{"formula": "zinc-blende ZnS", "sg": "F-43m, #216", "case": "hydrogen dopant on a sulfur site", "xc": "DFT (r2SCAN)", "nearest-neighbour H–Zn distance, charge state -1 [Å]": 1.68, "off-center distance of the H dopant, charge state -1 [Å]": 1.32}